DFT results

According to WC, Mg2AgAuO4 (Cmmm) (remark: doubtful: it includes the strain energy of another functional's geometry) has a formation energy of -1.37 eV/atom.

According to DFT-PBEsol, the BiLa3Se2 (10-10) surface (P-3m1) (3.8 Å film) has a surface energy of 1.01 J/m2.

According to SevenNet-0 (machine-learned potential), Rh2Y5O12 (C2/m) has a bulk modulus of 147 GPa.

At the DFT-r2SCAN level, a (11-20) thin film of V3PO7 (about 8 Å thick (on the ordered crystal's own axes), with Mn for the outermost V) shows a largest spin moment on one atom of 4.452 μB.

At the DFT-r2SCAN level, Na4RbI5 (C2/m) shows a calculated smallest direct gap of 4.304 eV.

At the DFT (LDA) level, BiCu2O4 (I41/a) shows a net magnetic moment of 0.00 μB/atom.

According to DFT (LDA), the (100) surface of Na2TlPO4 (I-42m) (14.1 Å film) has an ionization energy of 5.88 eV.

According to DFT-HSE06, a substitutional Al impurity at the In site in InAuHf (P-6m2) (1 in 12) (remark: doubtful: it includes the strain energy of another functional's geometry) has a substitution energy of -0.68 eV.